First-principles data

| formula | method | remark | result |
|---|---|---|---|
| Ti/Rh(111) (single adatom, 3% biaxial compression) | RPBE | not checked against measurements | hopping diffusion barrier in the easiest direction 0.246 eV |
| a single Zr adatom on Cu(100) | GGA-PBEsol | the same calculation in r2SCAN+rVV10 missed its lab check on barriers | hopping diffusion barrier in the easiest direction 0.488 eV; barrier for exchange with a surface atom 0.672 eV |